Computed values

crystal	symmetry	case	method	remark	result
Ti2ZrHfS8	P3m1, trigonal	-2% strain applied along the [11-20] axis	rVV10	-	energy difference ΔE with respect to the unstrained lattice 3.517 meV per atom; applied uniaxial stress (σ > 0 for tension) -2.696 GPa
B20 RuGe	-	ε = -3% along [001], all other strain components zero	r2SCAN meta-GGA	-	energy difference ΔE with respect to the unstrained lattice 11.67 meV per atom; applied uniaxial stress (σ > 0 for tension) -9.278 GPa
ScBaGeF	P4/nmm, tetragonal	biaxial ε∥ = +1%, (110) plane	DFT (PBEsol)	-	energy difference ΔE with respect to the unstrained lattice 1.247 meV per atom; mean in-plane stress (negative in compression) 0.807 GPa
Sn2Pb2SeTe3	R3m, rhombohedral	biaxial ε∥ = +1%, (0001) plane	rev-vdW-DF2	-	energy difference ΔE with respect to the unstrained lattice 1.203 meV per atom; mean in-plane stress (negative in compression) 0.614 GPa
GaAs	-	+3% strain applied along the [001] axis	WC	-	energy difference ΔE with respect to the unstrained lattice 5.046 meV per atom; applied uniaxial stress (σ > 0 for tension) 2.408 GPa
SnSi6C	Pm	-0.75% biaxial strain in the (100) plane	WC	-	energy difference ΔE with respect to the unstrained lattice 1.507 meV per atom; mean in-plane stress (negative in compression) -1.751 GPa
MgTe	F-43m, cubic	biaxial ε∥ = +2.4%, (001) plane	DFT (PBEsol)	-	energy difference ΔE with respect to the unstrained lattice 3.753 meV per atom; mean in-plane stress (negative in compression) 0.732 GPa
rock-salt ZnO	Fm-3m	+1% uniaxial strain along [001]	PET-OMat-S (machine-learned potential)	-	energy difference ΔE with respect to the unstrained lattice 0.267 meV per atom; applied uniaxial stress (σ > 0 for tension) 0.875 GPa
PbSn2GeSe2Te2	Pm, monoclinic	biaxial ε∥ = -1.6%, (001) plane	DFT-LDA	-	energy difference ΔE with respect to the unstrained lattice 3.634 meV per atom; mean in-plane stress (negative in compression) -1.230 GPa
Cd2Au2YMg	P-3m1, trigonal	biaxial ε∥ = +1%, (0001) plane	PET-MAD-S 1.6 (machine-learned potential)	-	energy difference ΔE with respect to the unstrained lattice 2.392 meV per atom; mean in-plane stress (negative in compression) 1.774 GPa
stannite-type CuMn2InSe4	I-42m	-2.25% biaxial strain in the (001) plane, other dimensions held	SevenNet-0 (machine-learned potential)	-	energy difference ΔE with respect to the unstrained lattice 7.999 meV per atom; mean in-plane stress (negative in compression) -2.279 GPa
Ba2ReH7	Cm	+1.6% biaxial strain in the (001) plane	vdW-DF3-opt2	-	energy difference ΔE with respect to the unstrained lattice 1.607 meV per atom; mean in-plane stress (negative in compression) 1.200 GPa
AlGaScN3	Imm2, orthorhombic	biaxial ε∥ = -1%, (001) plane	DFT (PBEsol)	-	energy difference ΔE with respect to the unstrained lattice 3.450 meV per atom; mean in-plane stress (negative in compression) -5.376 GPa
beta-PbO2	-	ε = +1.5% along [100], all other strain components zero	r2SCAN meta-GGA	-	energy difference ΔE with respect to the unstrained lattice 1.499 meV per atom; applied uniaxial stress (σ > 0 for tension) 2.253 GPa
GaInP2	P3m1, trigonal	ε = -2.25% along [1-100], all other strain components zero	GFN1-xTB (tight binding)	-	energy difference ΔE with respect to the unstrained lattice 4.538 meV per atom; applied uniaxial stress (σ > 0 for tension) -2.721 GPa
AlGaO2	R-3m, rhombohedral	+2.4% strain applied along the [1-100] axis	HSE06 hybrid DFT	-	energy difference ΔE with respect to the unstrained lattice 5.967 meV per atom; applied uniaxial stress (σ > 0 for tension) 7.613 GPa
Sn2Si3C4Ge	P3m1, trigonal	+1% strain applied along the [11-20] axis	PET-MAD-S 1.6 (machine-learned potential)	-	energy difference ΔE with respect to the unstrained lattice 0.967 meV per atom; applied uniaxial stress (σ > 0 for tension) 2.150 GPa
GaCo3Mg2	R-3m, rhombohedral	biaxial ε∥ = +2%, (0001) plane	SevenNet-l3i5 (machine-learned potential)	-	energy difference ΔE with respect to the unstrained lattice 5.802 meV per atom; mean in-plane stress (negative in compression) 3.240 GPa
GeSi7	P-4m2, tetragonal	biaxial ε∥ = +1.5%, (001) plane	PET-OMat-S (machine-learned potential)	-	energy difference ΔE with respect to the unstrained lattice 4.558 meV per atom; mean in-plane stress (negative in compression) 2.296 GPa
tetra-auricupride (CuAu)	-	-2.4% strain applied along the [001] axis	revTPSS	doubtful: the k-mesh, or the interpolation on it, may be too coarse	energy difference ΔE with respect to the unstrained lattice 2.555 meV per atom; applied uniaxial stress (σ > 0 for tension) -0.932 GPa
Ge2As2Te5	P-3m1, trigonal	biaxial ε∥ = -1.6%, (10-10) plane	r2SCAN+rVV10	-	energy difference ΔE with respect to the unstrained lattice 3.681 meV per atom; mean in-plane stress (negative in compression) -1.391 GPa
Zn2SiO4-III	-	[001]–[010] shear strain: +1.5%	rigid-ion Morse (force field)	-	energy difference ΔE with respect to the unstrained lattice 0.323 meV per atom; τ 0.575 GPa
SnCu4SiS6	Cm, monoclinic	(001) biaxial strain, ε∥ = -3.6%, ε⊥ = 0	PET-OMat-S (machine-learned potential)	-	energy difference ΔE with respect to the unstrained lattice 27.14 meV per atom; mean in-plane stress (negative in compression) -6.871 GPa
Al5GaN5P	P3m1, trigonal	biaxial ε∥ = +2%, (0001) plane	DFT (PBEsol)	doubtful	energy difference ΔE with respect to the unstrained lattice 8.967 meV per atom